DFT results

BiScO3 (P4mm), external pressure of 5 GPa
functional: DFT-PBEsol
enthalpy difference with respect to the R3c structure: 108.7 meV per atom